Simulation summary

Q: What does PBEsol give for a (010)-oriented film of Y₆N₅F (around 10 Å thick, {110} surface in the parent cubic setting)?
A: The lattice constant a is 5.948 Å, the lattice constant b is 5.957 Å, the mean distance to the nearest neighbour is 2.286 Å and the height between the outermost atoms is 8.984 Å.